Computed values

When AlIrCl6 [C2] is calculated with r2SCAN+rVV10, the hole density of states mass is 3.3 m_e, the effective density of valence states at 300 K is 1.5e+20 per cm³ and the distance to the next valence band is 0.16 eV.
We ran r2SCAN+rVV10 on IrHCl₄ [C2/c] and found that its hole density of states mass is 7.3 m_e, its effective density of valence states at 300 K is 5e+20 per cm³ and its distance to the next valence band is 0.04 eV.
We ran r2SCAN+rVV10 on orthorhombic TeSeO$_{4}$ [Pmmn] and found that its hole density of states mass is 2.3 m_e, its effective density of valence states at 300 K is 8.6e+19 per cm³ and its distance to the next valence band is 0.00 eV.
We ran r2SCAN+rVV10 on BiTeSe [C2/m] and found that its hole density of states mass is 0.59 m_e, its effective density of valence states at 300 K is 1.1e+19 per cm³ and its distance to the next valence band is 0.22 eV.
We ran r2SCAN+U+rVV10 on Ni2MnBr6 [C2/m] and found that its hole density of states mass is 4.1 m_e, its effective density of valence states at 300 K is 2.1e+20 per cm³ and its distance to the next valence band of its spin is 0.11 eV.
When monoclinic cadmium cobalt chloride CdCoCl$_{4}$ [C2/m] is calculated with r2SCAN+U+rVV10, the hole density of states mass is 4.8 m_e, the effective density of valence states at 300 K is 2.7e+20 per cm³ and the distance to the next valence band of its spin is 0.00 eV.
When monoclinic SnS$_{2}$O$_{6}$F$_{2}$ [P2$_{1}$/c] is calculated with r2SCAN+rVV10, the hole density of states mass is 2.4 m_e, the effective density of valence states at 300 K is 9.5e+19 per cm³ and the distance to the next valence band is 0.00 eV.
When monoclinic Hg$_{2}$TeO$_{4}$ [C2/c] is calculated with r2SCAN+rVV10, the hole density of states mass is 2.4 m_e, the effective density of valence states at 300 K is 9e+19 per cm³ and the distance to the next valence band is 0.89 eV.
When orthorhombic FeAs$_{2}$O [Pmc2$_{1}$] is calculated with r2SCAN+rVV10, the hole density of states mass is 5.6 m_e, the effective density of valence states at 300 K is 3.3e+20 per cm³ and the distance to the next valence band of its spin is 0.02 eV.
When triclinic NiClF$_{3}$ [P1] is calculated with r2SCAN+U+rVV10, the hole density of states mass is 12 m_e, the effective density of valence states at 300 K is 1e+21 per cm³ and the distance to the next valence band of its spin is 0.05 eV.
When triclinic sodium tungsten fluoride NaWF$_{6}$ [P$\bar{1}$] is calculated with r2SCAN+U+rVV10, the hole density of states mass is 26 m_e and the effective density of valence states at 300 K is 3.3e+21 per cm³.
When monoclinic bismuth(III) telluride (Bi$_{2}$Te$_{3}$) [C2/m] is calculated with r2SCAN+rVV10, the hole density of states mass is 0.71 m_e, the effective density of valence states at 300 K is 1.5e+19 per cm³ and the distance to the next valence band is 0.13 eV.
We ran r2SCAN+rVV10 on Ca5SnBr12 [C2/m] and found that its hole density of states mass is 6.3 m_e, its effective density of valence states at 300 K is 3.9e+20 per cm³ and its distance to the next valence band is 0.85 eV.
When monoclinic scandium oxyiodide (ScOI) [C2/m] is calculated with r2SCAN+rVV10, the hole density of states mass is 3.1 m_e, the effective density of valence states at 300 K is 1.4e+20 per cm³ and the distance to the next valence band is 0.01 eV.
We ran r2SCAN+rVV10 on monoclinic scandium plutonium chloride Sc$_{2}$PuCl$_{6}$ [C2/m] and found that its hole density of states mass is 2.6 m_e, its effective density of valence states at 300 K is 1.1e+20 per cm³ and its distance to the next valence band of its spin is 0.18 eV.
We ran r2SCAN+rVV10 on triclinic Tm$_{2}$Te$_{5}$O$_{13}$ [P$\bar{1}$] and found that its hole density of states mass is 3.5 m_e, its effective density of valence states at 300 K is 1.7e+20 per cm³ and its distance to the next valence band is 0.10 eV.